Computed values

YScIn2N4 [#10]
functional: PBEsol
elastic Debye temperature θD: 536.5 K

MgZn2Al2O6 [#160]
functional: PBEsol
elastic Debye temperature θD: 543.3 K

Sc2S3 [C2/c]
functional: r2SCAN
elastic Debye temperature θD: 461.3 K

CsLi2Sb [#166]
functional: PBEsol
elastic Debye temperature θD: 193.8 K